Calculated properties

Within r2SCAN+rVV10, Tl3Mo2Br9 in P1 is found to have an enthalpy of formation of -0.86 eV atom⁻¹.